Compound  Symmetry  Theory  Result
Cs2GaTiBr6  Immm  r2SCAN+U+rVV10  m*h,a 4.9 m₀; m*h,∥c 5.3 m₀; b-axis hole mass mh,b 7.2 m₀
Sr2RhO3  Immm  r2SCAN meta-GGA  closest Rh–O contact distance 1.92 Å; closest Sr–O contact distance 2.47 Å
BaMgF6  C2/m  r2SCAN meta-GGA  conduction-band effective mass at 21° from the c axis 3.3 m₀; electron effective mass along the b axis 6.3 m₀; effective electron mass at 8° to the [101] direction 28 m₀
ZrTi4S8  R-3m  r2SCAN meta-GGA  heat of formation -1.66 eV/atom
Fe14CoIr  Cmmm  r2SCAN meta-GGA  atomic volume 11.9 Å³ per atom
Sc5CS5  C2/m  r2SCAN meta-GGA  closest Sc–C contact distance 2.33 Å; closest Sc–S contact distance 2.50 Å
C10H8F2O2  P1  r2SCAN+rVV10  distance to the convex hull 288 meV per atom; cohesive energy (E_coh) 5.05 eV/atom; D_calc 1.66 g/cm3
Ca2PaF11  Ibam  r2SCAN meta-GGA  heat of formation -3.50 eV/atom